DFT results

CH2CCH + O → CH2CC + OH reaction with all species adsorbed on Ir(211)
functional: rev-vdW-DF2
remark: this method missed its lab check
activation energy relative to the separately adsorbed reactants: 1.81 eV

CCHCHCHCO + O → CCHCCHCO + OH reaction with all species adsorbed on Co(0001)
functional: RPBE//rev-vdW-DF2
activation energy relative to the separately adsorbed reactants: 1.45 eV

the reaction C6H6* + O* → cyclo[CCHCHCHCHCH]* + OH* on Mo(111)
functional: r2SCAN+rVV10//rev-vdW-DF2
remark: the same calculation in rev-vdW-DF2 missed its lab check
activation energy relative to the separately adsorbed reactants: 1.29 eV

the reaction CH2CHCO* + O* → CHCHCO* + OH* on Rh(111)
functional: optB88-vdW//rev-vdW-DF2
remark: the same calculation in rev-vdW-DF2 missed its lab check
activation energy relative to the separately adsorbed reactants: 1.50 eV

elementary step Al(CH3)3* + Ti(CH3)Cl3* → Al(CH3)3Cl* + Ti(CH3)Cl2* on the Al-terminated (110) surface of γ-TiAl
functional: optB88-vdW//rev-vdW-DF2
remark: the same calculation in rev-vdW-DF2 missed its lab check; close to its periodic image, so may depend on the cell's size; only an estimate, as no saddle converged; further bonds break past the saddle
activation energy relative to the separately adsorbed reactants: 1.27 eV

reaction Ni(dmap)2* + H* → Ni(dmap)* + Hdmap* on Si-terminated NiSi2(111), Hdmap: 1-dimethylamino-2-propanol, dmap: 1-dimethylamino-2-propoxide
functional: r2SCAN+rVV10//rev-vdW-DF2
remark: the same calculation in rev-vdW-DF2 missed its lab check; the path may rise further; only an estimate, as no saddle converged
activation energy relative to the separately adsorbed reactants: 1.56 eV

CH3C(O)NCH2 + O → CH3C(O)NCH + OH reaction with all species adsorbed on Cu(111)
functional: rev-vdW-DF2
remark: this method missed its lab check
activation energy relative to the separately adsorbed reactants: 0.99 eV

the reaction H2* + Cl* → HCl* + H* on N/Ti-terminated TiN(100)
functional: optB88-vdW//rev-vdW-DF2
remark: the same calculation in rev-vdW-DF2 missed its lab check; freeing the products takes more than this barrier; a reactant or product has no intact minimum
activation energy relative to the separately adsorbed reactants: 1.81 eV